TiVW6 (P4/mmm)
functional: r2SCAN
permittivity at 633 nm (ε1): -1.8
permittivity at 633 nm (ε2): 24

monoclinic HfZr<sub>2</sub>Ni<sub>3</sub>PdAs<sub>4</sub> (Pm, monoclinic)
functional: r2SCAN
elastic constant (C44): 73.5 GPa
elastic constant (C55): 57.6 GPa
elastic constant (C66): 75.1 GPa
elastic constant (C15): 3.2 GPa
elastic constant (C25): -1.7 GPa
elastic constant (C35): -16.6 GPa

CaHf2WO8 (Cmmm)
functional: r²SCAN shifted to the HSE06 gap
refractive index at long wavelengths: 2.13
electronic permittivity: 4.53
refractive index at 589 nm: 2.19
birefringence at long wavelengths: 0.092
birefringence at 589 nm: 0.093
Abbe number: 23

CeMgRuRh (Pmmm)
functional: r2SCAN
colour CIELAB (L*): 79
colour CIELAB (a*): 0.00
colour CIELAB (b*): 1
colour CIELAB (C*): 2